Simulation summary

PBEsol+D3 predicts that a sheet of ε-InSe (P-6m2) (3 layers) has a valence band maximum below the vacuum level of 5.52 eV.

HSE03 gives the (10-10) surface of MgCdZnS3 (P63mc) (6.9 Å film) a valence band maximum below the vacuum level of 4.94 eV.

hybrid DFT (HSE06) predicts that the (11-20) surface of MgSn4Te5 (R-3m, rhombohedral) (6.6 Å slab) has a valence band maximum below the vacuum level of 4.71 eV.

AM05 predicts that the (11-20) surface of lanthanum lutetium oxide (LaLuO3) (P3m1, trigonal) (5.6 Å slab) has a valence band maximum below the vacuum level of 3.64 eV.